Computed values

CH3 adsorbate on tetragonal WSi2(112) (Si termination) precovered with CH at 4.8 nm⁻², 1.24 nm² of surface per periodic cell
functional: rev-vdW-DF2
remark: the surface itself rearranges
net QTAIM charge on the adsorbate: -0.65 e
ΔΦ_ads: -0.10 eV
maximum harmonic vibrational wavenumber of the adsorbate: 3020 cm⁻¹

hydroxylated rutile-phase SnO2(110) with 4.7 on-top OH and 4.7 bridging OH per square nanometre, O atom (in HO2; bonded to H and O; accepting an H bond from O, donating an H bond to O) of the adsorbed product of the step OH* + H2O2 → OOH* + H2O, surface coverage 0.78 nm⁻²
functional: r2SCAN ΔSCF on r2SCAN+rVV10 geometries
remark: its lab check passed, but had no case like this; the product may have lower forms
O 1s binding energy (referenced to the vacuum level of the adsorbate-free surface, calibrated to one measured line): 538.48 eV
O 1s core-level shift with respect to the substrate line: 2.48 eV
O 1s CLS in the initial-state approximation, relative to the substrate peak: 1.24 eV
final-state contribution to the O 1s core-level shift relative to the substrate peak: 1.24 eV

m-ZrO2, Ir_Zr, charge -2, spin 1/2, about C1 symmetry, nucleus: Ir with 4 O at 1.93 to 2.07 Å and 1 Zr at 2.83 Å, part of the defect and with the most spin
functional: PBEsol on HSE06 geometries
remark: transition-metal guests' couplings missed their lab check; this charge is never the stable one; much of the isotropic part may be the PAW potential's error; the PAW potential made test molecules' isotropic parts too large; the orbital term is left out, and may be large; the isotropic part lacks core polarization
A_iso(¹⁹³Ir): -28.0 MHz

Ge,Ce-codoped polar orthorhombic Hf0.5Zr0.5O2 (Pca2₁) with 3.12% Ge and 3.12% Ce on the cation sites, σ = 0, single SQS configuration, Hf15Zr15GeCeO64
functional: LDA
remark: not checked against measurements
average high-frequency dielectric constant ε∞: 5.40

a-InGaZnO (In:Ga:Zn = 3:1:1), hydroxyl's O at interstitial H (charge -1; with two electrons trapped on metals)
functional: LAK ΔSCF on r2SCAN geometries
remark: a learned potential made the glass; most sites may ionize in a larger cell; some sites aren't minima in HSE06; most sites include a lasting rearrangement of the glass; most sites are probably less stable than at charge +1
site-to-site variation (1σ) in the O 1s core-level shift across 33 sites: 0.51 eV

aqueous oxidation of the Ge-Ge bond of GeH3-GeH3 (a cluster model of germanium) by peracetic acid, concerted oxidation with 3 additional explicit waters, etchant concentration 1 mol L⁻¹
functional: LC-ωPBE-D3(BJ)/SMD//B3LYP-D4
remark: this method missed its lab check; the change with temperature is unreliable; B3LYP-D4 and ωB97M-V disagree, so the saddle may be misplaced; ωB97M-V's barriers for Ge and SiGe are far above those from measured etch rates
log₁₀(k_TST/s⁻¹) per bond (80 °C, [etchant] = 1 M): -15.0

β-Si3N4 (space group #176), (O_N–Si_N) defect complex, charge -1, spin 1/2, on the N site with 3 Si at a mean 1.74 Å and the N site with 3 Si at a mean 1.74 Å, about C1 symmetry, nucleus: N with 3 Si at 1.65 to 1.75 Å, 1.75 Å from the atom with the most spin
functional: DD-PBE0 on HSE06 geometries
isotropic hyperfine parameter A_iso of ¹⁴N: 9.04 MHz
¹⁴N anisotropic hyperfine constant b (A∥ = a + 2b): 1.90 MHz
e²Qq/h (¹⁴N): -1.94 MHz
local spin population from Voronoi analysis: 0.039 electrons

transition state of the gas-phase abstraction Rh(EtCp)(CO)2 + H → Rh(cyclo[C(CH2CH2)CHCHCHCH])(CO)2 + H2, on the S = 1/2 spin surface
functional: ωB97X-D3(BJ)
interatomic distance R(C-H) of the cleaving bond: 1.40 Å
C–H Mayer BO (bond being broken): 0.43
hydrogen–hydrogen separation in the developing bond: 0.92 Å
H-H Mayer bond order (forming bond): 0.57